With PBE0-D3(BJ)/SMD//B3LYP-D4, we obtain for the etch reaction of SiH2(SiH3)-SiH3 with HF + HCl (silicon cluster model, Si-Si bond breaking, aqueous) (reactants plus 3 explicit H2O, preformed etchant complex conc. 1 M, direct non-adduct route) (remark: this method missed its lab check) a free-energy barrier from the separated reactants for Si–F bond formation and Si–Si bond cleavage with 3 hydrogen transfers at 25 °C of 135.5 kJ/mol and a Gibbs free energy change from the separated reactants to the product complex at 25 °C of -33.3 kJ/mol.

With LC-ωPBE-D3(BJ)/SMD//B3LYP-D4, we obtain for the aqueous cleavage of the Si-Cl bond of SiH3-Cl by OH⁻ (3 further explicit waters, etchant at 1 mol/L, direct path with no adduct) (remark: this method missed its lab check; no saddle was found, so a constrained structure stands in for it; in ωB97M-V/SMD it lies below a neighboring minimum, so is no barrier from that side) an activation free energy with respect to the isolated reactants at 25 °C (Si–Cl scission with Si–O formation and H transfer) of 31.6 kJ/mol.